Simulation summary

Calculations on tetragonal Na2MgZnAs2 [No. 115] ((001) biaxial strain, ε = -2%) with PBEsol yield a strain along the (001) plane normal of 1.108 %.
With PBE, we obtain for tetragonal ZnIn2 [No. 140] (ε = +2.4% along [001], all other strain components zero) a DOS near E_F (about ±0.2 eV) of 0.404 states/eV per atom, a strain energy of 2.082 meV per atom and a uniaxial tensile stress (negative in compression) of 1.601 GPa.
With LDA, we obtain for rhombohedral La2ZnZrO6 [No. 148] an electron band mass of 1.96 m₀.
Calculations on 2H-MoTe2 [No. 194] ((0001) biaxial strain, ε = -1%) with rev-vdW-DF2 yield a strain along the (0001) plane normal of 0.527 %.
With SCAN, we obtain for a nanosheet of ordered GaSe0.75S0.25 (biaxially strained in plane by -0.5%) an E_vac − E_VBM of 6.2 eV.
With PBEsol, we obtain for orthorhombic Y2Re2AlSb [No. 38] a DOS near E_F (about ±0.2 eV) of 0.705 states/eV per atom.
With PBEsol, we obtain for monoclinic CdHg2Zn3O6 [No. 8] an E_f of -1.0 eV/atom.
Calculations on hexagonal Au2AgSb [No. 187] with PBE yield a ρ of 12.76 g/cm³, an average nearest-neighbor distance of 2.936 Å, a lattice constant a of 3.140 Å, a lattice parameter c of 9.505 Å and an average nearest-neighbor distance at the 12-coordinate Sb site of 3.119 Å.